amorphous In-Ga-Zn-O (In:Ga:Zn = 5:1:3), O atom (bonded to 3 In and 1 Zn at 1.94 to 2.31 Å), pristine structure from quench run 1; r2SCAN with semicore states (remark: such values missed their lab check; a learned potential made the glass); ¹⁷O QCC (C_Q) 2.88 MHz
clean RuAl(110) surface, C atom (in C2H5Ga; bonded to 2 H, C and Ga) of reacted GaEt3 (split into C2H5Ga (on Al and Ru) and 2 × C2H5 (on Ru)), surface concentration Γ = 1.00 nm⁻²; r2SCAN on r2SCAN+rVV10 geometries (remark: other products may be lower); ground-state q_Bader(C) -0.33 e; atoms-in-molecules (AIM) charge on C with the core vacancy present and its charge counted -1.14 e; increase in the adsorbate's Bader electron population with the core hole (an overestimate of the charge transfer) 0.87
(2×1)-reconstructed Si(100) carrying one I on every dimer atom, etch step (*Si)2(*SiI)SiI + I2(g) → (*Si)2SiI2 + *SiI2 (I2 breaking the Si-Si dimer bond), surface unit cell of 1.18 nm²; rev-vdW-DF2//r2SCAN+rVV10 (remark: not checked against measurements; includes the strain of a crowded layer); ΔE_ads before reaction (negative if bound) -0.36 eV
amorphous InGaZnO4 (cooled at 270 K/ps), O atom (bonded to 1 In and 2 Ga at 1.81 to 2.13 Å), defect-free, quenched sample 1; LAK on r2SCAN geometries (remark: such values missed their lab check; a learned potential made the glass); ¹⁷O QCC (C_Q) 5.35 MHz
V_Y on the Y-terminated (010) surface of CrB-type YSi, unreconstructed surface, lowest-energy termination; DFT-r2SCAN (remark: this method missed its lab check on pure metals' adatoms; uses lower magnetic states in which it wasn't relaxed; this ideal face wouldn't be stable in equilibrium); E_m∥, migration barrier in the [001] direction 2.64 eV; E_a of diffusion ∥ [001], formation energy included, stoichiometric crystal at 300 °C 3.24 eV; E_m⊥, migration barrier perpendicular to the [001] direction 2.71 eV; E_f + E_m, diffusion ⊥ [001], stoichiometric, 300 °C 3.31 eV
gas-phase reaction Al(CH3CH(CH2)CH3)Cl2 → AlHCl2 + CH3C(CH2)CH3; ωB97M(2)//PBE0-D3(BJ) (remark: the same calculation in ωB97M-V missed its lab check on main-group barriers); activation enthalpy at 298 K (one step) 122.7 kJ/mol
beta-Si3N4 (P63/m), Nb on Si's site, net spin 0 μB at charge +1 and 1 μB at charge 0; DFT-HSE06 (remark: such energies were too low in their lab check); vertical emission energy for radiative capture of an electron by the defect in charge state +1 2.50 eV; vertical photoionisation energy for electron release from charge state 0 3.93 eV; photon energy of vertical emission on hole capture at charge 0, if radiative 1.83 eV; vertical excitation energy from the VBM to the defect level, initial charge state +1 3.26 eV
periodic bulk crystal of ZrF4 (C2/c), etch reaction ZrF4(s) + 2 CH3OH(g) → ZrF2(OCH3)2(g) + 2 HF(g); ωB97M-V//r2SCAN+rVV10 (remark: only r2SCAN+rVV10 has a lab check's verdict); ΔE_overall per atom removed 3.41 eV
originally bare (010) face of alpha-MoO3 after uptake of 1.5 HF molecules per square nanometer, reaction HF(g) → HF(surface, split or whole), surface unit cell of 1.29 nm²; RPA@PBEsol//r2SCAN+rVV10 (remark: not checked against measurements; the slab may be too thin); integral reaction energy at this coverage, averaged from zero coverage -0.23 eV
clean beta-phase Ga2O3(010) substrate after Si2Cl6 adsorption, coverage 0.73 per nm², reacted: split into Si2Cl4 (on O) and 2 × Cl (on Ga), 2 Si-Cl bonds opened; r2SCAN+rVV10 (remark: not checked against measurements; the surface is metastable, as it has a lower form; other products may be lower); reactive adsorption energy relative to the gas-phase molecule (negative = exothermic) -5.37 eV
amorphous AlF3 model, reaction Al* + 3 F* + 2 HCOOH(g) → Al vacancy + AlF(HCOO)2(g) + 2 HF(g) at a top Al atom (originally bonded to 5 F), surface unit cell of 1.39 nm²; HSE06-D3(BJ)//r2SCAN+rVV10 (remark: r2SCAN+rVV10 missed its lab check on which materials etch; one site of one small amorphous model); ΔE_overall per atom removed 3.71 eV
ScPd (Pm-3m), r2SCAN structure; PBEsol + Boltzmann transport with a constant mean free path (remark: the same calculation in r2SCAN missed its lab check); apparent Hall density at T = 295 K based on the magnitude of the average R_H 10.3 ×10²² cm⁻³; μ_Hall/ℓ (T = 295 K, MFP ℓ in nm) 0.776 cm²/(V s)
uncovered (111) face of CoSi2 with a terminal silicon–cobalt–silicon trilayer, surface Si atom (bonded to 3 Co and Si, and to Cl and Mo of the adsorbate; 0.1 Å above the adsorbate-free surface's top heavy atom) beside reacted MoCl5 (split into Cl3Mo (on Co and Si), Cl (on Co and Si) and Cl (on Si)), surface concentration Γ = 0.91 nm⁻²; RPBE ΔSCF on r2SCAN+rVV10 geometries (remark: its lab check passed, but had no case like this; other products may be lower); binding energy E_b of the silicon 2p3/2 level with respect to the Fermi energy after calibration to one experimental line 99.80 eV; Si 2p3/2 binding energy shift relative to the substrate peak 0.30 eV
gaseous trimethyl(pyrrolidino)silane (SiMe3(NC4H8)), Si atom (bonded to N and 3 C), isolated-molecule calculation; r2SCAN+rVV10; d(Si–N) 1.72 Å; minimum Si–C bond length 1.87 Å; max. Si-C bond distance 1.88 Å
gas-phase dissociative ionization e⁻ + Et2O → CH3CH2OCH2 + CH3⁺ + 2 e⁻, parent molecule: diethyl ether; CCSD(T)//ωB97X-D3(BJ); 0 K thermochemical limit for the reaction 13.48 eV
gas-phase dissociation SnH3(OSiMe3) → SnH2(OSiMe3) + H; r2SCAN-D4//ωB97X-D3(BJ) (remark: not checked against measurements); bond cleavage energy at 0 K 3.01 eV
CO on Rh(111) in the presence of 4.0 nm⁻² of preadsorbed CO, 1.01 nm² surface supercell; rev-vdW-DF2 (remark: this method missed its lab check on clean surfaces); adsorption energy E_ads (negative = bound) -1.97 eV; change in E_ads with respect to the pristine surface (positive = less strongly bound) 0.14 eV
gaseous CaF2, name: calcium difluoride; ωB97X-D3(BJ); vibrational wavenumber in the harmonic approximation (mode 1 out of 3, lowest first) 61 cm-1; vibrational wavenumber in the harmonic approximation (mode 2 out of 3, lowest first) 502 cm-1; vibrational wavenumber in the harmonic approximation (mode 3 out of 3, lowest first) 594 cm-1
neutral Na atom interacting with a neutral Cl atom in vacuum, lowest state found, referenced to the free atoms; scalar-relativistic LDA (remark: not checked against measurements); pair potential V(r) at r = 0.125 Å 9562.9 eV; pair potential V(r) at r = 0.15 Å 7034.3 eV; pair potential V(r) at r = 0.2 Å 4119.8 eV; pair potential V(r) at r = 0.25 Å 2586.3 eV; pair potential V(r) at r = 0.3 Å 1724.7 eV; pair potential V(r) at r = 0.35 Å 1215.0 eV
the gas-phase dissociative ionization e⁻ + NMe2 → NMe⁺ (rearranged) + CH3 + 2 e⁻, parent molecule: dimethylaminyl radical; r2SCAN-D4//ωB97X-D3(BJ) (remark: not checked against measurements); 0 K thermochemical limit for the reaction 10.51 eV
amorphous Al2O3 with 7.2 OH/nm², reaction Ru(tmm)(CO)3 → Ru(tmm)(CO)2* + CO (Ru(tmm)(CO)3 = tricarbonyl(trimethylenemethane)ruthenium) at a full inhibitor layer of bis(dimethylamino)dimethylsilane (bound by SiMe2(NMe2)2 + H* → SiC4H12N* + C2H7N; 1.8 per nm²), less one molecule per cell,, in-plane cell area 1.11 nm², pressure of the gas 10 Pa; transition-state theory on HSE06-D3(BJ)//r2SCAN+rVV10 (remark: not checked against measurements; an unconfirmed saddle; one patch of a glass that a learned potential made; the slab has a lower form; with estimated vibrations); k_B T² d ln k/dT for the reaction from the adsorbed state at 250 °C 1.66 eV; lg(k/s⁻¹) for the reaction starting from the adsorbed state, 250 °C -2.5; common logarithm of the rate coefficient for the reverse process (per second) at 250 °C 4.6; base-10 logarithm of the reactive sticking coefficient, 250 °C -13.1
rutile TiO2 with 1 Al for Ti and 1 interstitial H in 8 formula units, lowest arrangement found, (110) film at 0% biaxial strain, space group P1, the ideal rutile cell's axes a ≤ b, single domain at 0 K and fixed strain; r2SCAN+rVV10 with PBEsol's Born charges and ε∞ (remark: this method missed its lab check; seems to include a switch that may be irreversible; the cell is polar, so this may be a frozen ferroelectric's response; undoped rutile TiO2 comes out much too soft); cross-plane relative permittivity ε_r from the D–E chord between ±1 MV/cm 137; induced out-of-plane polarisation at a field of 1 MV/cm, in the stiffer sense 6.59 μC/cm2; capacitive energy density at 1 MV/cm (E ⊥ film plane, stiffer bias direction) 3.11 J/cm³
molybdenum (321) surface with adsorbed NH, 1.11 nm² surface supercell; rev-vdW-DF2; integral formation energy per adsorbate at 12.6 nm⁻², NH3(g)/H2(g) references -1.08 eV; integral formation energy per adsorbate at 14.4 nm⁻², NH3(g)/H2(g) references -1.01 eV; integral formation energy per adsorbate at 16.2 nm⁻², NH3(g)/H2(g) references -0.95 eV
TiO2 in the rutile structure, (110) film clamped to the lattice of RuO2, space group Cmm2, the ideal rutile cell's axes a ≤ b, single domain at 0 K and fixed strain; r2SCAN+rVV10 with PBEsol's Born charges and ε∞ (remark: this method missed its lab check; the cell is polar, so this may be a frozen ferroelectric's response; undoped rutile TiO2 comes out much too soft); avg. static dielectric constant κ 120; static dielectric constant ε_s normal to the film plane 172; static dielectric constant ε_0 in the a direction 134; static dielectric constant along b 134; static permittivity ε_c 92.8
adsorbate-free Cu (111) facet, C atom (bonded to H, N and 2 C; one of 2 alike) of intact adsorbed SiH3(NiPr2), surface concentration Γ = 1.14 nm⁻²; PBEsol ΔSCF on r2SCAN+rVV10 geometries (remark: its lab check passed, but had no case like this; at best metastable, as a reacted form is lower; the hole is probably overscreened in this small cell); binding energy E_b of the carbon 1s level with respect to the Fermi energy after calibration to one experimental line 285.66 eV
Cu monomer on Ru(0001) with a quarter of the first-layer atoms replaced by Au; DFT-PBEsol (remark: not checked against measurements; the added element's arrangement is assumed); E_a for hopping along the fast-diffusion direction 0.381 eV
4H-SiC:Sb (P63mc, 1.56% of Si sites, [Sb] = 7.6×10²⁰ cm⁻³), periodic neutral impurity centers of 3m symmetry, hexagonal site with a first shell of 4 C, pristine r2SCAN lattice vectors, non-SOC calculation; DFT-r2SCAN (remark: the same calculation in HSE06 missed its lab check; another form is close in energy, and other methods may prefer it); E_F − E_V 2.859 eV; optical effective mass of electrons m*_opt 0.426 m_0; unscreened plasma energy ħω_p 1.56 eV
reaction NbH2(Cp)* → NbH(Cp)* + H* on Si-terminated NbSi2(10-12); harmonic transition-state theory on RPBE//rev-vdW-DF2; log10(k_rev/s⁻¹) at 300 °C, per site at unit coverages 9.3
V_O in a-In-Ga-Zn-O (In:Ga:Zn = 1:3:2), mean over 3 sites with 1 In + 1 Ga + 2 Zn around the O site, Fermi level at the conduction band minimum, against ½O2; DFT-HSE06 (remark: a learned potential made the glass; not checked against measurements); formation energy in charge state +2 4.12 eV; formation energy in charge state 0 3.42 eV
unsupported 4-cation-layer (100) slab cleaved from ferroelectric o-ZrO2 (Pca21), bulk P along [001], 2 surface oxygen per face per 26 Å² cell replaced, each by 2 fluorine atoms; one-shot HSE06 on r2SCAN+rVV10 orbitals and geometries (remark: not checked against measurements); surface energy per unit area (mean of both faces, relative to the crystal and free HF and H2O at 0 K) -1.10 J/m^2; excess energy over the bulk monoclinic (P21/c) polymorph and free HF and H2O molecules at 0 K -378.7 meV per cation; bulk energy of the parent phase with respect to monoclinic P21/c bulk 62.4 meV per cation; reaction energy relative to the bare film per O replaced by 2 F, consuming HF and releasing H2O (negative if favorable) -2.292 eV; IE shift vs. bare film (from bulk E_v, avg. of both faces) 1.50 eV
the reaction SiCl2OH* → SiClOH* + Cl* on Si-terminated Mo3Si(110); RPBE//rev-vdW-DF2; barrier height from the adsorbed reactant to the transition state 0.33 eV
amorphous In-Ga-Zn-O (In:Ga:Zn = 1:1:4), H atom (of a hydroxyl; nearest O at 0.987 and 1.90 Å; its O has Zn at 2.05 Å (which has 4 O), Zn at 2.05 Å (4 O), Zn at 2.15 Å (4 O)) at interstitial H (charge +1; as a hydroxyl; nearest metals Zn at 2.5 Å, Zn at 2.5 Å, Zn at 2.6 Å, Zn at 2.7 Å and Ga at 3.2 Å); DFT-r2SCAN (remark: such values missed their lab check, which had only other elements; a learned potential made the glass); C_Q(²H) 0.232 MHz; quadrupole asymmetry parameter η 0.02